[r2SCAN meta-GGA] V_Ga near the HfO₂/GaAs(110) interface, 7.1 Å into the GaAs from interface 2, lower (110) GaAs surface against HfO₂, 4 As nearest neighbours (remark: one site in one model; a metastable level in HSE06; the defect moves or rebonds away from this site; the same calculation in HSE06 missed its lab check): transition level above valence band of GaAs (+3/+2) = 0.07 eV, transition level above valence band of GaAs (+1/0) = 0.28 eV, transition level above valence band of GaAs (+1/-1) = 0.11 eV
[HSE06 hybrid DFT] an As vacancy near the interface of Al2O3 on As-terminated GaAs(001), 3.6 Å into the GaAs from interface 1, the upper As-terminated (001) face of GaAs against Al2O3, at a site bonded to 4 Ga (remark: one site in one model; one charge is only metastable; includes a wider rearrangement of the stack; the defect moves or rebonds away from this site; this method missed its lab check): transition level above valence band of GaAs (+3/+1) = -0.14 eV, transition level below conduction band of GaAs (+3/+1) = 1.39 eV, transition level above valence band of amorphous Al2O3 (+3/+1) = 3.82 eV, transition level below conduction band of amorphous Al2O3 (+3/+1) = 1.62 eV, transition level above valence band of GaAs (+2/+1) = -0.51 eV, transition level below conduction band of GaAs (+2/+1) = 1.76 eV